DFT results

At the BLYP level, the (110) facet of Y₅Ir₄Ni in P4/mmm, tetragonal (d_slab = 4.7 Å) (remark: doubtful: it includes the strain energy of another functional's geometry) shows a surface energy of 0.96 J/m2.
According to SCAN+rVV10, the (110) facet of CaIr₂Sn₂ in P4/nmm, tetragonal (d_slab = 4.4 Å) (remark: doubtful: it includes the strain energy of another functional's geometry) has a surface energy of 1.07 J/m2.
According to HSE06, the (10-10) surface of La3Bi2Se in P-3m1 (11.7 Å film) (remark: doubtful: it includes the strain energy of another functional's geometry) has a surface energy of 1.26 J/m2.
At the LDA level, the (100) facet of Ag₈As in I4/mmm, tetragonal (d_slab = 17.3 Å) (remark: doubtful: it includes the strain energy of another functional's geometry) shows a surface energy of 1.44 J/m2.
According to HSE06, the (110) surface of AgInSn2 in P4/mmm (9.3 Å film) (remark: doubtful: it includes the strain energy of another functional's geometry) has a surface energy of 0.38 J/m2.
According to optB88-vdW, the (001) facet of BaAgI₃ in C2/m, monoclinic (d_slab = 10.2 Å) (remark: doubtful: it includes the strain energy of another functional's geometry) has a surface energy of 0.30 J/m2.
According to HSE06, the (100) facet of MgPd₈ in I4/mmm, tetragonal (d_slab = 4.1 Å) (remark: doubtful: it includes the strain energy of another functional's geometry) has a surface energy of 1.58 J/m2.
According to MS1, the (100) surface of TaPd in P4/nmm (6.6 Å film) (remark: doubtful: it includes the strain energy of another functional's geometry) has a surface energy of 2.66 J/m2.
According to r2SCAN-L, the (001) facet of Au₅Cu₄Ga₂ in C2/m, monoclinic (d_slab = 9.6 Å) (remark: doubtful: it includes the strain energy of another functional's geometry) has a surface energy of 0.69 J/m2.
According to HSEsol, the (100) facet of Sc₂Se₂Te in Immm, orthorhombic (d_slab = 7.8 Å) (remark: doubtful: it includes the strain energy of another functional's geometry) has a surface energy of 0.87 J/m2.
At the r²SCAN level, the (112̄0) facet of RbGaSbH in P3m1, trigonal (d_slab = 8.7 Å) shows a surface energy of 0.39 J/m2.
According to WC, the (112̄0) facet of AuAg in P6̄m2, hexagonal (d_slab = 5.7 Å) (remark: doubtful: it includes the strain energy of another functional's geometry) has a surface energy of 1.32 J/m2.
At the vdW-DF2 level, the (001) facet of NaAsS₂ in C2/c, monoclinic (d_slab = 8.2 Å) (remark: doubtful: it includes the strain energy of another functional's geometry) shows a surface energy of 0.20 J/m2.
At the PBEsol level, the (100) surface of SrMgZnGa2 in I-4m2 (4.4 Å film) shows a surface energy of 0.88 J/m2.
At the PBEsol level, the (100) facet of ferruccite (sodium fluoroborate) in Cmcm, orthorhombic (d_slab = 6.8 Å) shows a surface energy of 0.10 J/m2.
According to r²SCAN, the (001) facet of Pb₄Se₃Te in P2₁/m, monoclinic (d_slab = 10.1 Å) has a surface energy of 0.34 J/m2.